DFT results

| formula | theory | length of the breaking Al-C bond in the transition state [angstrom] | length of the forming C-Ti bond in the transition state [angstrom] | imaginary frequency of the transition state (magnitude, rigid slab) [cm⁻¹] | q_ads(TS), net Bader charge [e] | E_ZPE(TS) − E_ZPE(IS) [eV] |
|---|---|---|---|---|---|---|
| the reaction Al(CH3CH(CH2)CH3)3Cl* + Ti(CH3)Cl2* → Al(CH3CH(CH2)CH3)2Cl* + Ti(CH3CH(CH2)CH3)(CH3)Cl2* on Al-terminated Al3Ti(110) | rev-vdW-DF2 | 2.37 | 2.38 | 174 | -1.70 | 0.04 |